Relaxed structures from a DFT study of Si on Hf's site near the interface of monoclinic HfO2(001) on amorphous SiO2

They can include metastable forms and reference structures, such as a clean host or a free molecule. Learned potentials proposed many of the starting structures, and made any amorphous part.

A periodic cell (Hf49O178Si40, charge -1, net moment 1 μB), relaxed in r2SCAN:
267
Lattice="11.4649 0 0 0.1224 11.5557 0 0 0 26.6217" pbc="T T T"
O 0.497 4.098 0.022
O 10.47 1.839 0.087
O 2.863 8.639 0.089
O 7.918 8.825 0.081
O 3.441 11.329 0.066
O 1.129 6.749 0.188
O 6.24 4.166 0.349
O 2.78 2.304 0.501
O 9.632 5.356 0.482
O 0.581 9.339 0.498
O 7.463 0.241 0.66
Hf 5.678 11.434 0.738
O 5.382 7.029 0.759
Hf 3.473 6.746 0.991
Hf 9.992 9.038 0.984
Hf 0.774 2.222 1.189
Hf 7.832 4.485 1.306
Hf 9.136 0.79 1.429
Hf 4.772 3.198 1.424
Hf 2.417 10.114 1.53
Hf 0.111 5.592 1.58
Hf 6.781 7.983 1.634
O 1.205 0.309 1.772
O 3.645 4.871 1.751
O 8.339 2.673 1.864
O 5.868 9.73 1.896
O 10.681 7.415 2.085
O 5.513 1.438 2.37
O 0.928 3.798 2.442
O 7.715 6.198 2.449
O 10.129 10.683 2.398
O 3.307 8.382 2.555
O 10.867 1.752 2.73
O 8.585 8.667 2.685
O 3.888 10.968 2.75
O 1.74 6.31 2.754
O 6.317 4.018 2.88
O 10.167 5.065 3.063
O 3.564 2.823 3.225
O 1.212 9.693 3.235
O 8.187 0.573 3.323
O 5.872 7.569 3.495
Hf 9.374 6.915 3.626
Hf 0.248 0.029 3.681
Hf 2.519 4.545 3.714
Hf 7.215 2.318 3.755
Hf 4.854 9.351 3.751
Hf 3.98 1.047 4.054
Hf 10.999 3.409 4.135
Hf 1.824 7.958 4.051
Hf 8.675 10.296 4.091
Hf 6.213 5.689 4.223
O 1.982 0.656 4.429
O 4.211 5.413 4.522
O 6.677 10.017 4.45
O 8.93 3.088 4.571
O 11.233 7.111 4.702
O 5.908 1.3 5.04
O 1.455 3.312 4.969
O 10.578 10.495 5.042
O 8.167 5.939 5.109
O 3.593 8.21 5.124
O 11.15 1.444 5.333
O 9.006 8.362 5.309
O 4.398 10.677 5.346
O 6.638 3.773 5.433
O 1.876 6.009 5.488
Si 0.241 5.925 5.825
O 10.658 4.663 5.862
O 1.306 8.921 5.852
O 8.31 11.277 5.926
O 3.647 1.946 5.957
O 5.91 6.572 6.093
Hf 1.601 1.789 6.349
Hf 6.295 10.96 6.305
Hf 8.505 4.072 6.37
Hf 10.797 8.725 6.364
Hf 3.858 6.299 6.456
Hf 9.924 0.447 6.723
Hf 3.076 9.645 6.73
Hf 5.338 2.719 6.751
Hf 7.686 7.336 6.792
O 4.381 4.483 7.13
O 6.748 9.123 7.095
O 2.125 11.411 7.053
O 9.036 2.275 7.158
O 11.351 6.824 7.152
O 10.881 10.279 7.647
O 6.262 1.022 7.665
O 8.592 5.673 7.75
O 4.036 8.005 7.724
O 1.767 3.152 7.874
O 4.79 10.524 7.923
O 0.059 1.245 7.967
O 7.069 3.628 8.008
O 9.398 8.185 7.985
O 2.625 5.961 8.122
O 8.827 0.066 8.52
O 1.979 9.261 8.474
O 4.381 2.433 8.598
O 10.996 4.611 8.735
O 6.676 7.031 8.675
Hf 7.945 1.865 8.935
Hf 5.657 8.804 8.937
Hf 1.114 11.108 8.89
Hf 3.257 4.176 8.953
Hf 10.276 6.401 9.056
Hf 4.729 0.588 9.3
Hf 0.198 2.896 9.356
Hf 2.506 7.529 9.446
Hf 9.378 9.802 9.362
Hf 7.079 5.201 9.466
O 2.735 0.226 9.684
O 7.393 9.515 9.724
O 9.646 2.355 9.939
O 5.096 4.879 9.878
O 0.533 7.1 9.892
O 11.257 10.108 10.193
O 6.615 0.825 10.269
O 2.038 3.165 10.398
O 8.944 5.394 10.447
O 4.432 7.721 10.382
O 5.146 10.217 10.518
O 0.492 0.954 10.551
O 7.34 3.286 10.55
O 2.812 5.585 10.673
O 9.687 7.912 10.725
O 4.337 1.579 11.109
O 2.107 8.864 11.104
O 8.971 10.931 11.139
O 11.264 3.831 11.318
Hf 2.323 1.2 11.546
O 6.701 6.112 11.524
Hf 9.24 3.609 11.603
Hf 4.693 5.897 11.626
Hf 7.065 10.438 11.609
Hf 0.113 8.257 11.689
Hf 6.145 2.184 11.804
Hf 10.753 11.54 11.817
Hf 3.844 9.464 11.899
Hf 1.569 4.558 12.06
Hf 8.427 7.005 12.345
O 7.538 8.738 12.37
O 3.045 11.143 12.399
O 5.007 3.83 12.51
O 1.455 6.901 12.576
O 11.02 9.843 12.707
O 9.649 1.628 12.83
O 7.216 0.646 12.897
O 2.544 2.854 12.902
O 3.997 7.728 13.014
O 0.696 0.661 13.146
O 7.617 3.054 13.069
O 9.365 4.918 13.116
O 5.474 10.478 13.103
O 10.481 7.068 13.165
O 3.286 5.4 13.291
O 4.793 1.569 13.65
Si 4.01 3.064 13.566
Si 2.707 6.892 13.591
Si 8.254 1.684 13.662
O 0.499 4.796 13.698
Si 10.6 5.589 13.942
Si 5.039 0.011 14.257
O 8.069 6.918 14.347
O 1.596 9.822 14.274
Si 0.831 11.29 14.456
O 3.899 3.516 15.07
O 2.288 7.4 15.081
O 3.942 10.984 15.11
O 10.788 11.038 15.059
O 8.201 1.658 15.291
O 6.14 0.214 15.417
Si 1.584 8.789 15.534
O 8.929 9.134 15.527
O 10.41 5.419 15.551
O 1.533 0.416 15.704
Si 8.204 7.676 15.738
O 11.491 8.633 15.926
Si 10.328 9.779 15.981
Si 6.889 1.366 16.246
Si 2.891 11.105 16.311
O 6.741 7.872 16.386
O 5.999 2.722 16.454
Si 4.611 3.576 16.498
O 2.396 9.594 16.705
O 4.79 5.154 16.792
O 9.001 6.93 16.978
Si 10.232 5.892 17.076
O 3.528 2.97 17.525
O 10.209 10.321 17.488
O 3.405 0.31 17.579
O 0.113 6.625 17.606
O 4.549 7.714 17.639
O 7.208 0.774 17.721
Si 6.063 8.317 17.763
Si 4.174 6.153 17.912
O 6.3 9.902 17.88
O 2.59 5.992 18.072
O 9.999 4.71 18.211
Si 3.07 1.687 18.373
O 1.492 1.713 18.692
Si 7.025 11.074 18.727
Si 1.195 6.384 18.769
Si 10.058 10.577 19.058
O 6.631 7.682 19.163
O 4.909 5.681 19.273
O 10.731 0.372 19.441
O 8.462 10.668 19.383
O 1.377 7.721 19.643
O 3.967 1.731 19.7
Si 10.698 4.397 19.671
O 0.649 5.188 19.714
Si 0.369 1.477 19.839
O 10.765 9.375 19.893
O 5.944 11.383 19.89
O 10.997 2.844 19.971
Si 6.107 6.432 20.044
O 7.342 5.434 20.287
Si 0.745 8.928 20.486
O 1.822 10.151 20.451
Si 4.817 0.796 20.696
O 9.776 4.886 20.913
O 1.169 1.024 21.199
O 5.837 1.734 21.514
Si 8.303 5.039 21.527
O 5.456 6.833 21.484
O 3.671 0.012 21.574
Si 2.186 11.263 21.589
O 5.206 4.207 21.997
O 0.555 8.493 22.04
O 7.741 3.624 22.149
Si 6.243 3.02 22.382
Si 5.02 5.715 22.575
O 8.258 6.251 22.626
O 1.693 10.633 23.022
O 3.531 5.845 23.125
Si 0.733 9.344 23.404
O 6.075 2.485 23.909
O 6.001 5.853 23.852
Si 7.379 6.661 23.948
O 10.751 9.804 23.935
O 7.066 8.218 24.216
O 10.127 0.693 24.312
O 1.714 4.615 24.338
O 11.181 3.002 24.395
O 8.263 10.433 24.495
O 3.545 1.452 24.585
Si 3.205 5.165 24.573
O 1.331 8.42 24.584
O 10.733 5.545 24.716
Si 9.795 10.765 24.799
Si 4.825 2.444 24.916
O 4.173 3.911 24.939
Si 0.316 4.366 25.039
Si 11.07 1.625 25.189
O 8.171 6.096 25.236
Si 7.244 9.441 25.29
O 1.119 1.101 25.647
O 3.386 6.205 25.732
Si 9.699 6.26 25.732
O 5.929 10.237 25.735
Si 2.76 1.11 25.967
O 10.162 7.76 26.006
Si 1.362 8.232 26.187
O 5.236 1.849 26.384
O 9.967 10.766 26.414

A periodic cell (Hf49O178Si40, charge -2), relaxed in r2SCAN:
267
Lattice="11.4649 0 0 0.1224 11.5557 0 0 0 26.6217" pbc="T T T"
O 0.555 4.043 0.019
O 10.539 1.793 0.099
O 1.149 6.689 0.13
O 2.894 8.599 0.087
O 7.973 8.799 0.128
O 3.487 11.279 0.067
O 6.232 4.138 0.294
O 2.811 2.258 0.486
O 9.675 5.277 0.521
O 0.61 9.273 0.513
O 7.487 0.21 0.64
O 5.482 6.988 0.77
Hf 5.7 11.373 0.751
Hf 3.568 6.749 0.988
Hf 10.031 8.974 1.008
Hf 0.827 2.2 1.217
Hf 7.819 4.443 1.27
Hf 9.164 0.736 1.418
Hf 4.799 3.165 1.403
Hf 0.172 5.556 1.569
Hf 2.442 10.059 1.559
O 3.685 4.855 1.722
Hf 6.872 7.922 1.707
O 1.23 0.273 1.759
O 8.385 2.637 1.809
O 5.942 9.686 1.896
O 10.688 7.332 2.037
O 5.545 1.398 2.351
O 10.184 10.636 2.409
O 0.951 3.773 2.468
O 7.81 6.118 2.485
O 3.362 8.331 2.543
O 10.879 1.713 2.741
O 1.762 6.271 2.693
O 3.941 10.949 2.718
O 6.372 3.959 2.818
O 8.666 8.619 2.757
O 3.617 2.815 3.197
O 8.215 0.51 3.303
O 10.416 5.099 3.279
O 1.318 9.705 3.289
O 5.937 7.543 3.505
Hf 7.222 2.253 3.711
Hf 2.66 4.603 3.696
Hf 4.895 9.33 3.741
Hf 0.39 11.504 3.673
Hf 9.574 6.942 3.781
Hf 4.014 1.031 4.018
Hf 10.943 3.303 4.147
Hf 1.837 7.839 4.15
Hf 8.741 10.24 4.139
Hf 6.382 5.642 4.198
O 1.993 0.725 4.387
O 4.45 5.247 4.447
O 8.911 3.028 4.513
O 6.716 9.987 4.468
O 11.294 7.503 4.663
O 1.401 3.447 4.901
O 5.908 1.3 5.024
O 3.699 8.29 5.11
O 10.617 10.488 5.078
O 8.319 5.872 5.157
O 2.272 6.091 5.187
O 11.177 1.399 5.322
O 4.437 10.733 5.318
O 6.667 3.739 5.391
O 9.031 8.344 5.434
O 3.619 2.019 5.886
O 8.322 11.28 5.922
O 6.015 6.555 6.04
O 1.438 8.854 6.014
O 10.581 4.096 6.103
Hf 1.598 1.784 6.237
Hf 3.936 6.352 6.338
Hf 6.326 10.941 6.298
Hf 8.502 4.012 6.39
Hf 10.994 8.492 6.515
Hf 9.941 0.367 6.714
Hf 5.33 2.743 6.691
Hf 3.178 9.678 6.726
Hf 7.733 7.328 6.813
Si 0.3 4.883 7.049
O 2.112 11.442 6.997
O 8.941 2.163 7.13
O 4.404 4.516 7.095
O 6.773 9.122 7.107
O 1.393 3.506 7.567
O 4.135 8.019 7.619
O 6.218 1.054 7.651
O 10.893 10.233 7.666
O 8.609 5.622 7.821
O 0.096 1.262 7.945
O 4.821 10.562 7.899
O 7.027 3.612 8.001
O 2.648 6.006 8.052
O 9.352 8.102 8.058
O 0.313 7.647 8.363
O 8.821 0.036 8.524
O 4.24 2.446 8.49
O 10.996 4.676 8.633
O 2.235 9.409 8.587
O 6.67 7.028 8.694
Hf 7.888 1.832 8.898
Hf 3.353 4.289 8.909
Hf 5.604 8.786 8.918
Hf 1.12 11.094 8.865
Hf 10.239 6.534 9.24
Hf 4.683 0.621 9.251
Hf 0.107 2.832 9.339
Hf 7.082 5.208 9.447
Hf 2.087 7.482 9.361
Hf 9.372 9.798 9.38
O 2.678 0.381 9.605
O 7.37 9.521 9.739
O 9.587 2.398 9.871
O 5.085 4.893 9.852
O 1.965 3.263 10.178
O 11.251 10.16 10.244
O 6.548 0.853 10.259
O 4.428 7.78 10.396
O 0.44 1.018 10.547
O 7.305 3.294 10.537
O 8.915 5.407 10.507
O 5.085 10.268 10.467
O 2.848 5.662 10.592
O 0.449 6.46 10.623
O 9.687 7.963 10.748
O 4.274 1.662 11.049
O 1.982 8.704 11.066
O 8.932 10.96 11.15
O 11.192 3.728 11.262
Hf 2.28 1.27 11.498
O 6.66 6.133 11.518
Hf 9.173 3.604 11.601
Hf 4.632 6.037 11.597
Hf 7.002 10.47 11.574
Hf 10.597 0.005 11.838
Hf 6.062 2.253 11.781
Hf 1.406 4.744 11.791
Hf 3.758 9.435 11.779
Hf 11.537 8.293 11.892
O 2.864 11.107 12.204
Hf 8.322 7.03 12.378
O 7.49 8.782 12.399
O 4.933 3.916 12.495
O 9.561 1.653 12.805
O 2.45 2.977 12.753
O 10.926 9.907 12.814
O 7.118 0.695 12.875
O 4.059 7.822 13.028
O 5.346 10.556 13.027
O 7.532 3.097 13.062
O 9.352 4.872 13.125
O 0.619 0.709 13.201
O 3.147 5.578 13.183
O 10.331 7.098 13.226
O 1.363 7.467 13.164
Si 3.88 3.156 13.488
O 0.511 4.984 13.517
O 4.659 1.64 13.591
Si 8.167 1.72 13.637
Si 2.774 7.063 13.747
Si 10.567 5.6 13.91
Si 4.954 0.088 14.191
O 7.943 6.85 14.356
O 1.613 9.942 14.375
Si 0.792 11.369 14.534
O 3.759 3.591 15.009
O 3.861 11.107 15.075
O 10.789 11.037 15.197
O 8.137 1.706 15.265
O 2.621 7.569 15.31
O 6.066 0.284 15.351
O 10.445 5.314 15.513
O 9.023 9.005 15.464
Si 1.694 8.881 15.615
Si 8.206 7.61 15.731
O 1.491 0.568 15.751
O 0.137 8.617 15.978
Si 10.372 9.692 16.009
Si 6.801 1.436 16.19
Si 2.87 11.261 16.323
O 5.907 2.798 16.355
Si 4.532 3.678 16.41
O 6.785 7.889 16.432
O 4.73 5.26 16.682
O 2.4 9.772 16.8
O 9.006 6.817 16.936
Si 10.249 5.796 17.035
O 3.459 0.48 17.545
O 3.504 3.124 17.525
O 0.137 6.522 17.544
O 10.115 10.124 17.537
O 7.122 0.865 17.673
O 4.579 7.787 17.675
Si 6.101 8.366 17.791
Si 4.199 6.219 17.882
O 6.349 9.95 17.859
O 2.628 6.058 18.143
O 10.005 4.644 18.198
Si 3.089 1.826 18.37
O 1.512 1.812 18.694
Si 7.005 11.166 18.694
Si 1.179 6.369 18.754
Si 10.028 10.595 19.057
O 5.013 5.682 19.177
O 6.665 7.74 19.197
O 10.783 0.378 19.273
O 8.446 10.828 19.381
O 1.227 7.73 19.604
O 3.976 1.853 19.708
Si 10.701 4.37 19.667
O 0.66 5.151 19.691
Si 0.37 1.48 19.794
O 5.889 11.44 19.829
O 10.965 2.817 19.989
Si 6.145 6.451 20.028
O 10.692 9.458 20.012
O 7.386 5.472 20.302
O 1.806 10.118 20.435
Si 0.686 8.934 20.504
Si 4.793 0.851 20.67
O 9.799 4.889 20.909
O 1.129 0.988 21.16
O 3.641 0.04 21.512
O 5.842 1.722 21.522
Si 8.332 5.036 21.54
O 5.444 6.818 21.453
Si 2.168 11.246 21.558
O 5.228 4.197 21.971
O 7.758 3.612 22.128
O 0.564 8.466 22.052
Si 6.259 3.014 22.379
Si 5.038 5.702 22.558
O 8.305 6.216 22.671
O 1.703 10.618 22.998
O 3.555 5.832 23.114
Si 0.755 9.326 23.412
O 6.027 5.825 23.831
O 6.097 2.487 23.905
O 10.776 9.782 23.946
Si 7.414 6.604 23.995
O 10.147 0.664 24.334
O 1.727 4.651 24.332
O 7.122 8.159 24.272
O 11.266 2.94 24.392
O 8.293 10.387 24.521
O 3.581 1.405 24.577
Si 3.232 5.16 24.572
O 1.371 8.411 24.583
O 10.719 5.458 24.732
Si 9.822 10.733 24.824
Si 4.844 2.416 24.915
O 4.167 3.874 24.912
Si 0.352 4.322 25.044
Si 11.129 1.571 25.201
O 8.177 6.001 25.288
Si 7.289 9.394 25.338
O 1.167 1.011 25.621
O 3.462 6.2 25.72
O 5.958 10.176 25.747
Si 9.717 6.187 25.771
Si 2.797 1.049 25.963
O 10.162 7.697 26
Si 1.398 8.184 26.185
O 5.262 1.813 26.373
O 10.007 10.725 26.434

A periodic cell (Hf49O178Si40, charge -2), relaxed in r2SCAN:
267
Lattice="11.4649 0 0 0.1224 11.5557 0 0 0 26.6217" pbc="T T T"
O 10.493 1.83 0.114
O 1.137 6.731 0.148
O 2.859 8.652 0.081
O 7.926 8.787 0.097
O 3.457 11.351 0.066
O 6.384 4.225 0.415
O 9.646 5.332 0.36
O 2.773 2.323 0.501
O 0.583 9.303 0.568
O 7.462 0.205 0.688
O 5.42 7.066 0.751
Hf 5.669 11.412 0.8
Hf 3.527 6.794 0.988
Hf 9.982 8.995 1.014
Hf 0.793 2.242 1.213
Hf 4.895 3.263 1.439
Hf 7.999 4.492 1.399
Hf 9.136 0.757 1.452
Hf 0.128 5.559 1.507
Hf 2.427 10.134 1.536
O 3.687 4.903 1.743
Hf 6.837 7.946 1.709
O 1.198 0.331 1.753
O 8.334 2.614 1.895
O 5.913 9.708 1.926
O 10.597 7.268 1.97
O 5.547 1.457 2.39
O 10.167 10.664 2.412
O 0.912 3.835 2.475
O 7.732 6.18 2.53
O 3.31 8.388 2.544
O 1.705 6.302 2.75
O 8.64 8.643 2.715
O 3.945 11 2.706
O 10.864 1.773 2.75
O 6.333 3.996 2.924
O 10.027 4.878 2.864
O 3.606 2.862 3.216
O 8.193 0.522 3.346
O 1.344 9.81 3.288
O 5.856 7.551 3.516
Hf 0.244 0.043 3.686
Hf 2.587 4.574 3.677
Hf 9.593 6.805 3.739
Hf 7.192 2.264 3.763
Hf 4.85 9.34 3.755
Hf 3.981 1.065 4.049
Hf 10.882 3.405 4.149
Hf 1.778 7.977 4.087
Hf 8.689 10.232 4.113
Hf 6.276 5.676 4.251
O 1.98 0.752 4.399
O 11.213 7.887 4.393
O 4.227 5.412 4.522
O 6.668 10.002 4.468
O 8.893 3.049 4.582
O 1.391 3.439 4.923
O 5.888 1.281 5.062
O 3.617 8.216 5.147
O 10.566 10.551 5.064
O 8.222 5.876 5.157
O 11.145 1.462 5.327
O 4.38 10.703 5.33
O 1.782 6.041 5.416
O 8.93 8.346 5.369
O 6.621 3.755 5.453
Si 0.059 5.65 5.697
O 3.623 2.012 5.93
O 1.369 8.933 5.952
O 8.296 11.241 5.955
O 5.92 6.565 6.105
O 10.64 4.252 6.166
Hf 1.577 1.842 6.317
Hf 10.825 8.7 6.3
Hf 6.295 10.953 6.308
Hf 8.503 4.03 6.421
Hf 3.821 6.331 6.427
Hf 9.919 0.423 6.719
Hf 3.099 9.681 6.738
Hf 5.322 2.736 6.758
Hf 7.699 7.329 6.804
O 11.156 6.721 6.925
O 2.125 11.468 7.034
O 4.358 4.507 7.125
O 6.724 9.107 7.108
O 8.945 2.198 7.152
O 10.896 10.278 7.647
O 6.238 1.027 7.679
O 4.033 8.009 7.739
O 8.573 5.644 7.803
O 0.043 1.277 7.95
O 1.757 3.175 7.861
O 4.795 10.537 7.93
O 7.047 3.618 8.04
O 9.399 8.185 7.998
O 2.595 5.99 8.096
O 8.834 0.054 8.541
O 2.036 9.329 8.514
O 4.358 2.449 8.602
O 6.678 7.034 8.711
O 11.084 4.681 8.846
Hf 7.929 1.844 8.942
Hf 3.236 4.205 8.93
Hf 5.662 8.804 8.938
Hf 1.099 11.134 8.864
Hf 10.251 6.42 9.038
Hf 4.719 0.601 9.296
Hf 9.39 9.794 9.348
Hf 0.198 2.905 9.352
Hf 2.512 7.558 9.422
Hf 7.076 5.198 9.475
O 2.725 0.253 9.68
O 7.397 9.527 9.725
O 0.516 7.201 9.804
O 9.636 2.397 9.912
O 5.08 4.887 9.877
O 11.259 10.12 10.198
O 6.603 0.82 10.282
O 2.037 3.168 10.392
O 4.429 7.724 10.396
O 0.478 0.966 10.541
O 8.942 5.411 10.473
O 5.14 10.22 10.519
O 7.334 3.284 10.569
O 2.784 5.598 10.652
O 9.681 7.915 10.726
O 4.332 1.586 11.118
O 2.105 8.871 11.115
O 8.968 10.933 11.151
O 11.263 3.787 11.359
Hf 2.316 1.207 11.531
O 6.687 6.107 11.54
Hf 9.24 3.61 11.609
Hf 4.681 5.908 11.607
Hf 7.064 10.437 11.602
Hf 0.112 8.274 11.659
Hf 6.139 2.188 11.81
Hf 10.75 11.537 11.808
Hf 3.836 9.473 11.898
Hf 1.564 4.555 12.048
Hf 8.426 7.001 12.327
O 7.533 8.732 12.364
O 3.041 11.155 12.404
O 5 3.829 12.516
O 1.439 6.903 12.548
O 11.026 9.845 12.709
O 9.639 1.626 12.83
O 7.205 0.646 12.907
O 2.533 2.854 12.901
O 3.977 7.746 13.026
O 0.685 0.667 13.144
O 7.609 3.057 13.085
O 9.368 4.915 13.128
O 5.471 10.474 13.109
O 10.476 7.075 13.154
O 3.275 5.409 13.273
Si 3.999 3.06 13.559
Si 2.686 6.897 13.57
O 4.779 1.566 13.662
Si 8.246 1.683 13.664
O 0.509 4.814 13.702
Si 10.606 5.602 13.932
Si 5.029 0.008 14.256
O 8.062 6.918 14.34
O 1.59 9.827 14.272
Si 0.82 11.291 14.447
O 3.883 3.52 15.063
O 2.258 7.393 15.067
O 3.937 10.973 15.116
O 10.778 11.041 15.06
O 8.194 1.653 15.297
O 6.125 0.213 15.425
O 10.421 5.45 15.547
Si 1.567 8.786 15.523
O 8.913 9.14 15.531
O 1.522 0.414 15.7
Si 8.185 7.679 15.724
O 11.474 8.632 15.912
Si 10.316 9.78 15.975
Si 6.878 1.367 16.244
Si 2.876 11.097 16.305
O 6.719 7.885 16.367
O 5.987 2.727 16.452
Si 4.597 3.578 16.487
O 2.375 9.587 16.701
O 4.767 5.157 16.781
O 8.966 6.927 16.973
Si 10.214 5.909 17.067
O 3.517 2.967 17.516
O 10.207 10.316 17.487
O 3.386 0.302 17.579
O 11.532 6.667 17.632
O 4.525 7.722 17.616
O 7.193 0.778 17.723
Si 6.042 8.319 17.747
Si 4.139 6.164 17.887
O 6.285 9.903 17.883
O 2.551 6.013 18.036
O 9.995 4.706 18.184
Si 3.062 1.684 18.365
O 1.483 1.719 18.686
Si 7.014 11.076 18.725
Si 1.171 6.402 18.766
O 6.602 7.669 19.141
Si 10.052 10.577 19.055
O 4.851 5.689 19.258
O 10.72 0.378 19.435
O 8.455 10.668 19.377
Si 10.684 4.401 19.649
O 3.965 1.733 19.689
O 0.637 5.191 19.699
O 1.375 7.726 19.656
Si 0.359 1.484 19.832
O 10.762 9.382 19.897
O 5.939 11.386 19.893
O 10.984 2.85 19.959
Si 6.069 6.419 20.017
O 7.294 5.401 20.23
O 1.817 10.162 20.449
Si 0.742 8.937 20.495
Si 4.813 0.807 20.696
O 9.746 4.901 20.871
O 1.16 1.036 21.191
O 5.836 1.746 21.508
Si 8.269 5.06 21.478
O 5.431 6.826 21.459
O 3.663 0.028 21.571
Si 2.178 11.277 21.589
O 5.191 4.204 21.998
O 0.557 8.507 22.048
O 7.73 3.653 22.137
Si 6.24 3.029 22.386
O 8.213 6.32 22.516
Si 5.014 5.717 22.57
O 1.682 10.653 23.018
O 3.533 5.845 23.136
Si 0.719 9.368 23.413
O 6.019 5.87 23.821
O 6.092 2.486 23.909
Si 7.385 6.707 23.885
O 10.729 9.829 23.91
O 7.038 8.245 24.208
O 10.107 0.697 24.349
O 1.773 4.541 24.347
O 11.169 2.995 24.395
O 8.25 10.431 24.533
O 3.578 1.483 24.609
Si 3.236 5.162 24.594
O 1.318 8.465 24.601
O 10.822 5.571 24.664
Si 9.784 10.761 24.826
Si 4.864 2.46 24.95
O 4.246 3.944 24.973
Si 0.347 4.35 25.013
O 8.247 6.125 25.099
Si 11.074 1.623 25.21
Si 7.233 9.432 25.33
O 1.132 1.097 25.619
Si 9.746 6.285 25.65
O 3.401 6.227 25.729
O 5.921 10.227 25.78
Si 2.765 1.132 25.977
O 10.195 7.784 25.955
Si 1.353 8.234 26.202
O 5.285 1.891 26.418
O 9.979 10.736 26.434
O 0.518 4.075 26.619
